Calculated properties

formula & case & method & remark & result \\
\hline
β-Si$_3$N$_4$(0001) with NH$_2$ and NH coverages of 6.0 and 6.0 nm⁻² & band of the antisymmetric Si-N stretch of NH bonded to two Si (one mode per cell) at the reacting site after the step N-H* + SiMe2(NMe2)2 → N-SiMe2(NMe2)* + HNMe2, slab model with a cell area of 1.5 nm² & rev-vdW-DF2 & not checked against measurements; the product may have lower forms & infrared intensity (per cell, field normal to the surface) 120 km/mol \\
(101) surface of α-cristobalite SiO$_2$ with 4.9 Q³ silanols/nm² & band of the wag of SiH2 bonded to I and O (mixed with the bend of OH bonded to Si; one mode per cell) at the reacting site before the step O-SiH2I* + H2O → O-SiH2(OH)* + HI (earlier: SiH2I2 binds at O-H and loses I as HI), slab model with a cell area of 1.6 nm² & r2SCAN+rVV10 & not checked against measurements & infrared intensity (per cell, field normal to the surface) 71 km/mol \\
hydroxylated α-Al$_2$O$_3$(0001) with a bridging OH density of 15.3 nm⁻² & band of the Al-O stretch of OH bonded to two Al (mixed with the bend of OH bonded to two Al; motion of the slab's own bonds; 5 modes per cell) at the reacting site before the step O-H* + O-HfCl3* → (O)2HfCl2* + HCl (earlier: HfCl4 binds at O-H and loses Cl as HCl), slab model with a cell area of 1.4 nm² & DFT-PBEsol & not checked against measurements; less sure, as it couples to atoms that were held & infrared intensity (per cell, field normal to the surface) 18 km/mol \\
hydroxylated monoclinic HfO2(-111), with 2.3 terminal OH and 2.3 bridging OH per nm² & band of the bend of OH bonded to two Hf (the highest in wavenumber of 3 such; one mode per cell) at the reacting site after the step O-H* + MoO2Cl2 → O-MoO2Cl* + HCl, 1.3 nm² cell & rev-vdW-DF2 & not checked against measurements; the product may have lower forms & infrared intensity (per cell, field normal to the surface) 1.0 km/mol \\
(10$\bar{1}$0) surface of GaN with one NH$_2$ group bonded to each outermost gallium and one hydrogen atom to each outermost nitrogen & band of the N-H stretch of weakly hydrogen-bonded NH bonded to three Ga (6 modes per cell), slab model with a cell area of 1.0 nm² & DFT-PBEsol & not checked against measurements; rough, from few k-points & infrared intensity (per cell, summed over both in-plane directions) 1500 km/mol \\
Si(001)-(2×1) surface terminated with hydrogen except at the reaction site & band of the wag of GeH2 bonded to two Si (mixed with the twist of GeH2 bonded to two Si; one mode per cell) at the reacting site before the step Cl* + H* → HCl(g) (with both atoms from the first of two neighbouring top atoms that aren't dimerised (SiH-Cl and GeH-H); each site atom also has an outer H), slab model with a cell area of 2.4 nm² & DFT-PBEsol & not checked against measurements & infrared intensity (per cell, field normal to the surface) 0.0 km/mol \\
otherwise H-terminated Ge(110) & band of the bend of GeH bonded to three Ge (4 modes per cell) at the reacting site before the step GeH3* → GeH* + H2(g) (at two bonded surface atoms (Ge-GeH3 and Ge-H)), slab model with a cell area of 1.4 nm² & DFT-PBEsol & not checked against measurements & infrared intensity (per cell, field normal to the surface) 2.6 km/mol \\